* ZrPt3Si4 in Pm, #6: LDA mean density of states in a window of roughly ±0.4 eV centred on E_F 0.472 states/eV per atom
* Ga4N3As in P3m1, #156: LAK mean density of states in a window of roughly ±0.4 eV centred on E_F 0.071 states/eV per atom
* Pb3Si2C in I-4m2, #119, Pb_Si[0] defect, 30 atoms/cell: LDA mean density of states in a window of roughly ±0.4 eV centred on E_F 0.247 states/eV per atom
* LaAuSn in P63mc, #186, at a (0001) biaxial strain of +1.2%: PBEsol mean density of states in a window of roughly ±0.4 eV centred on E_F 0.213 states/eV per atom
* Pt4S2SbSe5 in Pm, #6, mid pair: PBE+D3(BJ) mean density of states in a window of roughly ±0.4 eV centred on E_F 0.290 states/eV per atom, pair binding energy (negative = bound) 0.018 eV
* Pt3PdBi8 in R-3, #148: PW91 mean density of states in a window of roughly ±0.4 eV centred on E_F 0.435 states/eV per atom
* titanium mononitride, Nb_Ti defect, Nb doping level: 12.5%: revTPSS mean density of states in a window of roughly ±0.4 eV centred on E_F 0.401 states/eV per atom
* CdFeO2 in I4122, #98: LDA mean density of states in a window of roughly ±0.4 eV centred on E_F 0.564 states/eV per atom, spin polarisation near the Fermi level -65.08 %, largest atomic spin magnetic moment 2.889 μB